Calculated properties

Within r2SCAN+rVV10, CuGa4AlTe8 (space group P-42m) is found to have an energy separation ΔE to the next valence band of 0.00 eV.
Within r2SCAN+rVV10, Zn3AsI3 (space group Pm) is found to have an energy separation ΔE to the next valence band of 0.14 eV.
orthorhombic LaS$_{3}$Sc (space group Pnma) was studied in r2SCAN, where its energy separation ΔE to the next valence band equals 0.08 eV.
Within r2SCAN+rVV10, monoclinic C$_{8}$H$_{8}$F$_{4}$I$_{2}$N$_{2}$ (space group P2$_{1}$/c) is found to have an energy separation ΔE to the next valence band of 0.00 eV.
Within r2SCAN, rhombohedral Li$_{3}$Sc$_{3}$Se$_{8}$Ti (space group R$\bar{3}$m) is found to have an energy separation ΔE to the next valence band of 0.00 eV.
Within r2SCAN+rVV10, monoclinic Nd$_{2}$Rb$_{3}$S$_{6}$Tb (space group C2/m) is found to have an energy separation ΔE to the next valence band of 0.00 eV.
monoclinic barium dititanate (space group C2/m) was studied in r2SCAN, where its energy separation ΔE to the next valence band equals 0.30 eV.
Within r2SCAN, tetragonal LiMg$_{4}$O$_{12}$V$_{3}$ (space group I$\bar{4}$2d) is found to have an energy separation ΔE to the next valence band of 0.00 eV.